Calculated properties

formula; space group; method; plasma frequency [eV]; v_F,rms [×10⁵ m/s]; product of electrical resistivity ρ and carrier mean free path λ [×10⁻¹⁶ Ω m²]; lowest plasma frequency ω_p [eV]; ħω_p (max) [eV]; product of bulk resistivity and mean free path (ρ_0λ) along the optimal axis [×10⁻¹⁶ Ω m²]
As4Zr7; C2/m, no. 12; DFT-r2SCAN; 2.05; 2.27; 29.1; 1.57; 2.63; 19.0
AlRu5Si2Zr2; P4/mbm, no. 127; DFT-r2SCAN; 2.44; 3.28; 31.3; 1.48; 3.67; 16.0
Al2Fe; Pnma, no. 62; DFT-r2SCAN; 1.83; 2.02; 33.0; 1.79; 1.86; 32.3
SrNiSnAs; Cmcm; DFT-r2SCAN; 3.76; 4.74; 18.5; 2.88; 4.35; 14.6